DFT results

* rhombohedral LaAlO3 [R-3c], vacancy of Al, net spin 3 μB at charge +2 and 2 μB at charge +1: DD-r2SCAN (remark: the same atoms are lower as another defect; the spin is unsure; from an extrapolated curve; such values missed their lab check) Franck–Condon energy EFC in final charge state +2, from the ground-state geometry of initial charge state +1 1.23 eV, Huang–Rhys factor in charge state +2, starting from the geometry of charge state +1 41
* hydroxyl-covered monoclinic HfO2(-111) with OH densities of 2.3 nm⁻² (terminal) and 2.3 nm⁻² (bridging), Al atom (bonded to H and 2 C, and to 2 O of the surface) of intact adsorbed AlHMe2, at a coverage of 0.76/nm²: r2SCAN+rVV10 (remark: a bond of the surface opens) length of the Al–H bond 1.78 angstrom, Al-C bond length (min) 1.98 angstrom, longest Al–C bond 2.06 angstrom, shortest Al(adsorbate)–O(surface) bond length 1.86 angstrom, maximum Al–O bond distance to the substrate 1.96 angstrom, z − z(top heavy atom of the adsorbate-free surface) 0.5 angstrom
* Ti-doped polar orthorhombic Hf0.5Zr0.5O2 (Pca2₁) with Ti on 12.5% of cation sites, biaxially strained (0%) (111) film, single Hf14Zr14Ti4O64 SQS, coherent polarization reversal, O-crossing path through Pbcm (cation planes traversed): r2SCAN (remark: not checked against measurements) ferroelectric switching barrier 135.7 meV per formula unit, energy offset of the reversed-polarization state from the starting state, without dopant migration 1.5 meV per formula unit, spontaneous polarization Ps (half the switched charge along c) 73.8 μC/cm2
* amorphous In-Ga-Zn-O (In:Ga:Zn = 1:4:1), Ga atom (bonded to 5 O; to 4 O without the defect; 3.86 Å from the defect) at an O vacancy holding one H (charge -1; as H on metal; the missing O was bonded to 3 Ga; nearest metals Ga at 1.5 Å, Ga at 2.1 Å, Ga at 2.4 Å, Ga at 3.7 Å and Ga at 3.8 Å): LAK on r2SCAN geometries (remark: such values missed their lab check; a learned potential made the glass; metals trap two of the electrons, and in HSE06 such forms are almost never as stable as charge +1; the sign means little, as η is near 1) ⁷¹Ga C_Q -17.0 MHz
* HfZrO4 (hafnium zirconate) [Pc], substitutional S impurity at the O site, polar orthorhombic phase, Hf and Zr in alternate (001) planes, charge -1, spin 1/2, on the O site with 1 Hf and 2 Zr at a mean 2.11 Å, about C1 symmetry, nucleus: Zr with 6 O at 2.10 to 2.38 Å and 1 S at 2.37 Å, with the most spin: HSE06 (remark: hardly checked against measurements for such a metal; the orbital term is left out, and may be large; the isotropic part lacks core polarization) ⁹¹Zr anisotropic hyperfine coupling constant b (A∥ = a + 2b) 11.3 MHz
* amorphous In-Ga-Zn-O (In:Ga:Zn = 2:1:3), Zn atom (neighbours O at 1.92, 1.93, 2.05 and 2.12 Å; nearest metal Ga at 2.78 Å; 3.74 Å from the defect) at an O vacancy (charge +2; the missing O was bonded to 2 Ga and 2 Zn; nearest metals Ga at 1.9 Å, Zn at 2.4 Å, Ga at 2.4 Å, Zn at 2.5 Å and Zn at 3.6 Å): r2SCAN (remark: such values missed their lab check; a learned potential made the glass; includes a lasting rearrangement of the glass) ⁶⁷Zn quadrupolar coupling constant C_Q 26.6 MHz, ηQ 0.42
* wurtzite ZnO(0001) film sandwiched between N-terminated VN(111) electrodes under short-circuit conditions, NaCl-type VN strained onto a film of 8 cation planes, sharp-interface monodomain model, first plane at the tail of the polarization vector: r2SCAN+rVV10 (remark: not checked against measurements; an electrode reconstructed) electronic density of states D(EF) in cation layer 7 0.0038 per eV per cation, electronic density of states D(EF) in cation layer 8 0.021 per eV per cation
* α-cristobalite SiO2(101) with a single-silanol density of 4.9 nm⁻², band of the O-H stretch of weakly hydrogen-bonded OH bonded to Si (the lower in wavenumber of 2 such; 3 modes per cell) at the reacting site before the step O-H* + Si(nPr)(OMe)3 → O-Si(OMe)3* + C3H8, 1.6 nm² supercell: PBEsol (remark: not checked against measurements; rough, from few k-points) sum of the two in-plane components of the infrared intensity per cell 1600 km/mol
* diffusion of boron along the Σ3 (111)[1-10] symmetrical tilt grain boundary in face-centered cubic iridium: r2SCAN (remark: this method missed its lab check) excess energy of B on a substitutional site over the most favorable B configuration there 0.46 eV, energy of B in the interstitial position above its ground-state configuration there 0.00 eV
* tantalum in place of an titanium atom in amorphous TiB2, averaged over sites: RPBE on r2SCAN geometries (remark: not checked against measurements; a learned potential made the glass) ΔE_sub, reference: bulk Ta, bulk Ti 0.53 eV
* isolated Al adatom on strained Ni(111) (in-plane εxx = εyy = −1.5%): r2SCAN+rVV10 (remark: not checked against measurements) activation energy for adatom hopping along the easiest direction 0.073 eV
* Ti at a Si site of the [001] Σ5 (310) symmetric tilt grain boundary in C1 (CaF2-type) CoSi2, solute coverage of one atom per 0.89 nm²: r2SCAN (remark: not checked against measurements; the host has moments that may be an artifact; the fracture surfaces are metastable) Rice-Wang ΔW_sep per solute, no solute migration to a better surface site after cleavage (< 0 embrittling) 0.48 eV, change in work of separation per area, solute retained at the site exposed by cleavage 0.09 J/m2, surface segregation energy from a substitutional site in bulk CoSi2, solute left at its as-cleaved site (negative if bound) -0.91 eV
* reactant complex of the gas-phase reaction HfCpCl3 + Si(NH2)(OSiH3)3 → Hf(NHSi(OSiH3)3)CpCl2 + HCl, singlet; second reactant: a molecular model of an amino group on oxide; surface modeled: silicon oxynitride: ωB97X-D3(BJ) r(Hf–Cl) of the scissile bond 2.48 angstrom, Hf–Cl Mayer BO (bond cleaved in the reaction) 0.92, r(H–N) of the scissile bond 1.01 angstrom, H–N Mayer BO (bond cleaved in the reaction) 0.88, r(Hf–N) for the bond made in the reaction 2.39 angstrom, Mayer bond order for the hafnium–nitrogen bond established in the course of the reaction 0.51
* gas-phase reaction RuCp2 + Si(OCH3)(OSiH3)3 → Ru(CH3O)Cp + Si(OSiH3)3(cyclo[CHCHCHCHCH]), second reactant: a molecular model of a methoxy group; surface modeled: silica: ωB97X-D3(BJ) (remark: another of the model's groups binds in the highest saddle, which may lie too low) S(TS) − ΣS(isolated starting reactants) at 298 K and 1 bar for step 2 of 2 on the singlet path -243.6 J/(mol K), zero-point part of the activation enthalpy with respect to the separated reactants in step 2 of the 2-step singlet mechanism 3.9 kJ mol⁻¹
* amorphous In-Ga-Zn-O (In:Ga:Zn = 1:1:2), In atom (bonded to 5 O; 2.83 Å from the defect) at interstitial H (charge -1; as a hydroxyl; nearest metals Zn at 2.4 Å, Zn at 2.5 Å, Zn at 2.6 Å, Zn at 2.7 Å and In at 2.8 Å): LAK on r2SCAN geometries (remark: such values missed their lab check, which had only other elements; a learned potential made the glass; it may ionize in a larger cell; metals trap two of the electrons, and in HSE06 such forms are almost never as stable as charge +1) C_Q(¹¹⁵In) -178 MHz
* β-Si3N4(10-10) with 4.5 NH2 and 4.5 NH per nm², etch step (*N)SiF3 + HF(g) + H2O(g) → *NH + H2O(g) + SiF4(g) (HF breaking the last Si-N back bond, with H2O as the proton's relay; once the site has reacted with 2 HF; the site also has a dative bond to *NH2), 1.32 nm² cell: transition-state theory on rev-vdW-DF2//r2SCAN+rVV10 (remark: r2SCAN+rVV10 missed its lab check on barriers) log10 of the forward rate constant (s⁻¹) at 25 °C, starting from the adsorbed reactant -4.4, log10 of the forward rate constant (s⁻¹) at 250 °C, starting from the adsorbed reactant 2.8, log10 of the forward rate constant (s⁻¹) at 600 °C, starting from the adsorbed reactant 6.5
* elementary step SiClF3* → SiF3* + Cl* on the Si termination of tetragonal WSi2(112) at 9.6 nm⁻² F precoverage, 1.24 nm² surface supercell: harmonic transition-state theory on rev-vdW-DF2 (remark: this method missed its lab check on clean surfaces' barriers; the surface itself rearranges; the barrier may be too high, as the path starts above the reactants' lowest state; the layer rearranges into a higher form than its reference, and a lower one may exist; may include a further rebuilding of the surface) log10 of the forward rate coefficient in s⁻¹ at 200 °C -12.4, log10 of the forward rate coefficient in s⁻¹ at 300 °C -8.2, log10 of the forward rate coefficient in s⁻¹ at 400 °C -5.2
* germanium-I, N–O defect pair (N_Ge–O_i), net magnetization 0 μB (q = +1), 1 μB (q = 0): HISS (remark: one vibration describes it poorly; such values missed their lab check) Huang–Rhys factor in charge state +1, starting from the geometry of charge state 0 19, 1D effective phonon energy ħΩ, charge +1, +1/0 CCD 20 meV, Huang–Rhys factor in charge state 0, starting from the geometry of charge state +1 33, 1D effective phonon energy ħΩ, charge 0, +1/0 CCD 13 meV
* sapphire (aluminium oxide), Cl–O defect pair (Cl_O–O_i), charge 0, spin 1/2, about C1 symmetry, nucleus: Al with 7 O at 1.87 to 2.18 Å, 1.95 Å from the atom with the most spin: DD-PBE0 on HSE06 geometries (remark: this charge is never the stable one; the isotropic part lacks core polarization) a_iso(²⁷Al) -33.3 MHz, b(²⁷Al) = (A∥ − A_iso)/2 -0.75 MHz
* monoclinic zirconium oxide, Hf–Nb defect pair (Hf_Zr–Nb_Zr), charge -1, spin 1, about C1 symmetry, nucleus: Hf with 7 O at 2.06 to 2.25 Å, part of the defect, 4.06 Å from the atom with the most spin: DD-PBE0 on HSE06 geometries (remark: hardly checked against measurements for such a metal; the isotropic part lacks core polarization) Hf-177 isotropic HFCC 2.56 MHz, axial part (A∥ − A_iso)/2 of the ¹⁷⁷Hf hyperfine tensor 0.28 MHz
* wurtzite AlN [P63mc], Zr on Al's site next to interstitial H, charge +1, spin 1/2, about Cs symmetry, nucleus: N with 3 Al at 1.90 to 1.92 Å and 1 Zr at 2.09 Å, 2.19 Å from the atom with the most spin: HSE06 (remark: this charge is never the stable one) a_iso(¹⁴N) 6.63 MHz, nitrogen-14 anisotropic hyperfine parameter (A∥ − a)/2 2.99 MHz, quadrupolar coupling constant CQ for nitrogen-14 -0.79 MHz, quadrupolar asymmetry parameter ηQ 0.08, spin density integrated over the atom's Voronoi cell 0.051 electrons, site-projected net spin of s character (PAW sphere) 0.003 electrons
* the gas-phase addition Mo((CH3)3CN)2Cl2 + HCl → Mo((CH3)3CNH)((CH3)3CN)Cl3: ωB97X-D3(BJ) charge on the molybdenum centre in the product by Hirshfeld partitioning 0.72 e
* a Si vacancy near the interface of Al2O3 on Si(001), 8.6 Å into the Si from interface 2, the lower (001) face of Si against Al2O3, at a site bonded to 4 Si: TASK (remark: one site in one model; one charge is only metastable; a nearby site is lower; a lower state of another sort isn't counted; not converged with the cell's size; the same calculation in HSE06 missed its lab check) trap energy ET − EV for the -2/-3 transition, referenced to the Si valence band 1.40 eV
* added Co atom in a-SiCN:H (H content 21 at.%), averaged over the lowest-energy site in each cell: HSE06 on r2SCAN geometries (remark: not checked against measurements; the glass is a bond-switching model; the guest binds to a flaw of the glass in some cells; inside a band) (3+/2+) thermodynamic transition level above the valence band edge -0.17 eV
* MeCp-precovered Rh(111) (1.9 ligands/nm²) with adsorbed O3, 1.57 nm² surface supercell: rev-vdW-DF2 (remark: an adsorbed state may be short-lived; it may split as it lands) net QTAIM charge on the adsorbate -0.93 e, ΔΦ (after minus before adsorption) 0.26 eV, top harmonic vibrational frequency of the adsorbed species 753 1/cm
* Cu(110) (clean surface), surface Cu atom (bonded to 7 Cu, and to C of the adsorbate; 0.1 Å above the adsorbate-free surface's top heavy atom; one of 2 alike) beside the adsorbed product of the step ZnEt2 → ZnEt* + Et*, at a coverage of 0.93/nm²: r2SCAN on r2SCAN+rVV10 geometries (remark: the product may have lower forms) ground-state partial charge on Cu from Bader analysis 0.17 e, Bader charge of Cu with the core hole (hole charge included) 0.65 e, range of initial-state Cu 2p3/2 core-level shifts among like atoms (max − min) 0.09 eV
* hafnon (hafnium orthosilicate), Y–Y defect pair (Y_Hf–Y_Hf), charge 0, spin 1, about C2h symmetry, nucleus: O with 1 Si at 1.68 Å and 2 Y at 2.35 to 2.45 Å, with the most spin, mean of 2 alike: HSE06 ¹⁷O Fermi contact term -21.7 MHz, anisotropic ¹⁷O hyperfine coupling constant b (A∥ = a + 2b) -58.5 MHz, ¹⁷O nuclear quadrupole coupling e²Qq/h -13.3 MHz, quadrupolar asymmetry parameter ηQ 0.46, spin density integrated over the atom's Voronoi cell 0.778 electrons, site-projected net spin of s character (PAW sphere) 0.011 electrons
* As vacancy close to the interface between Al2O3 and the As-terminated In0.5Ga0.5As(001) surface, 1.1 Å into the In0.5Ga0.5As from interface 1, the upper As-terminated (001) face of In0.5Ga0.5As against Al2O3, at a site bonded to 1 Al + 1 Ga + 1 In, Fermi level at the VBM of In0.5Ga0.5As, against grey As: HISS (remark: one site in one model; a charge may be bound only by the small cell; not checked against measurements) defect formation energy in charge state 0 1.87 eV
* MgO (magnesia) [Fm-3m], B–Ti defect pair (B_Mg–Ti_Mg), charge +1, spin 1, about C1 symmetry, nucleus: Mg with 5 O at 2.01 to 2.10 Å, 3.05 Å from the atom with the most spin: HSE06 e²qQ/h for ²⁵Mg 7.93 MHz, quadrupolar asymmetry parameter ηQ 0.19, spin density integrated over the atom's Voronoi cell 0.025 electrons, site-projected net spin of s character (PAW sphere) 0.001 electrons, p-projected spin magnetization within the atom's PAW sphere 0.002 electrons, d-orbital spin population in the atom's PAW sphere 0.002 electrons
* cobalt on the boron site in freestanding monolayer h-BN: rev-vdW-DF2 lowest-energy charge state for a mid-gap Fermi level 0.00 e
* 4H-carborundum, Cl–Si defect pair (Cl_C–Si_C), 4H polytype, charge +2, spin 1/2, on the hexagonal site of C and the quasi-cubic site of C, about Cs symmetry, nucleus: Si with 4 C at 1.88 to 1.89 Å and 1 Si at 2.64 Å, 2.64 Å from the atom with the most spin, mean of 2 alike: DD-PBE0 on HSE06 geometries (remark: the isotropic part lacks core polarization) Si-29 contact hyperfine constant -31.2 MHz, anisotropic ²⁹Si hyperfine constant b (A∥ = a + 2b) -0.76 MHz
* Si(100)-(2×1), with one H on each dimer atom, etch step (*Si)2(*SiH)SiF + HF(g) + H2O(g) → (*Si)2SiF2 + *SiH2 + H2O(g) (HF breaking the Si-Si dimer bond, with H2O as the proton's relay; doped with P; P in place of a subsurface Si, two bonds from the site), 1.18 nm² cell: RPBE//r2SCAN+rVV10 (remark: not checked against measurements; a state is metallic, and so sensitive to the k-mesh) ΔE_ads of the co-adsorbed reactant pair (negative if favorable) -0.27 eV